DFT results

* Si(100)-(2×1):Cl with one Cl per dimer atom, etch step (*Si)2(*SiCl)SnCl → the surface without it + SnCl2(g) (SnCl2 leaving, with its neighbour's Cl; Sn in place of the reacting Si atom), 1.18 nm² cell: r2SCAN+rVV10 (remark: a structure isn't fully relaxed; the saddle may be that of another motion) ZPE correction to Ea -0.11 eV